First-principles data

Q: What does PBE give for Mg3SnSe4 [Pm-3m, #221] (remark: doubtful: the cell and its end members may not have kept one structure)?
A: The energy of mixing from SnSe and MgSe in the Fm-3m structure is 74.01 meV/atom.